DFT results

* Fe6CoPd (space group P4/mmm), (104) face: r2SCAN E_vac − EF 4.75 eV
* MgMnMo3O8 (space group P63mc): r2SCAN+U volumetric mass density 5.64 g/cm³, energy above the convex hull of competing phases 67 meV atom⁻¹
* Nb5IrB4 (space group Pmmn): r2SCAN formation enthalpy -0.73 eV/atom
* YRuSi (space group P4/nmm): r2SCAN net magnetization 0.00 Bohr magnetons per atom
* CsBe2ScAl6V2O18 (space group R-3m): HSE06 calculated lowest direct bandgap 4.95 eV
* CdTiO3 (space group Pnma): r2SCAN B0 211 GPa [observed: bulk modulus 212 GPa (perovskite, adiabatic aggregate value)]
* Lu6Sc5SiO17N (space group Cm): r2SCAN0 volumetric mass density 7.07 g/cm³, energy above the convex hull of competing phases 83 meV atom⁻¹
* Li7AlNb2O10 (space group P-1): r2SCAN modulus of elasticity in shear 77 GPa, modulus of elasticity 190 GPa
* W2Fe7Ga3 (space group Immm): r2SCAN atomic volume 12.7 Å³ per atom
* Cr3PtN (space group P-1): r2SCAN modulus of elasticity in shear 83 GPa, modulus of elasticity 213 GPa
* LiZn2GaO4 (space group Pmn21), (110) face: r2SCAN γ_surf 0.99 J m⁻²
* Ca3TeSe2 (space group P-3m1): r2SCAN+rVV10 formation enthalpy -2.18 eV/atom
* GaAl6Sb7 (space group I-4m2): r2SCAN+rVV10 calculated energy gap 1.25 eV
* FeV2O4 (space group Fd-3m): r2SCAN B0 203 GPa
* ordered In0.5Ga0.5Te (space group R3m), (13-41) face: r2SCAN+rVV10 (remark: perhaps lowered by a distortion) γ_surf 0.34 J m⁻²
* ZnBe6O7 (space group R3): HSE06 net magnetization 0.00 Bohr magnetons per atom
* Co6Sn2B (space group Fm-3m): r2SCAN equilibrium crystal shape (ECS) elongation 1, Wulff shape flatness 1, surface energy weighted by Wulff facet area fractions 1.45 J m⁻², E_form (5 nm NP) 0.230 eV/atom, proportion of the equilibrium crystal habit covered by {100} faces 23 %
* AuReN2 (space group P42/mmc), (100) face: r2SCAN E_vac − EF 5.21 eV
* EuGe16Te31 (space group P1): HSEsol formation enthalpy -0.08 eV/atom
* KRh6B3 (space group P-62m): r2SCAN volumetric mass density 6.76 g/cm³, energy above the convex hull of competing phases 261 meV atom⁻¹, cohesive energy of the solid 5.21 eV/atom, total DOS at the Fermi energy 0.42 per eV per atom
* Ta3Fe2Ru2 (space group I4/mmm): r2SCAN (remark: the magnetic order is undecided) net magnetization 0.52 Bohr magnetons per atom
* SnS (space group P213): G0W0@r2SCAN (with r2SCAN's spin-orbit coupling added) calculated minimum direct band gap (G0W0+SOC) 2.32 eV, calculated difference between the direct and fundamental band gaps (G0W0+SOC) 0.04 eV
* kotulskite (PdTe) (space group P63/mmc): r2SCAN+rVV10 volumetric mass density 9.04 g/cm³, energy above the convex hull of competing phases 15 meV atom⁻¹, cohesive energy of the solid 3.81 eV/atom, total DOS at the Fermi energy 0.52 per eV per atom [observed: density 9.18 g/cm³ (kotulskite, nickeline type), cohesive energy 626 kJ/mol (heats of formation)]
* CaSc2Te4 (space group P2/m): r2SCAN+rVV10 atomic volume 31.1 Å³ per atom
* Ga11Al12Ge2As23 (space group P3m1): r2SCANh calculated energy gap 0.84 eV
* Sc4HfSiO4(AsO4)4 (space group I41/a): r2SCAN formation enthalpy -2.65 eV/atom
* PdB (space group Cmcm), (130) face: r2SCAN γ_surf 1.06 J m⁻²
* RbNaGe2O5 (space group P21/c), (001) face, alternative slab cut: r2SCAN γ_surf 0.36 J m⁻²
* Cu2InBS4 (space group I-4): r2SCAN+rVV10 B0 96 GPa
* Cd2NbSbO7 (space group P4122): r2SCAN (remark: no self-trapped carrier was found) electron self-trapping energy 0.00 eV
* Ga2SiO3 (space group P4/n): r2SCAN modulus of elasticity in shear 19 GPa, modulus of elasticity 48 GPa
* RbSr2CmSn12O16 (space group P3): r2SCAN modulus of elasticity in shear 19 GPa, modulus of elasticity 48 GPa